{"compound": "SnSi2O6", "space_group": "C222", "system": "-1.2% biaxial strain in the (001) plane", "method": "r2SCAN", "mh* (harmonic average over directions) [mₑ]": 1.891, "energy difference ΔE with respect to the unstrained lattice [meV atom⁻¹]": 1.574, "half-trace of the in-plane stress tensor (compression negative) [GPa]": -1.145}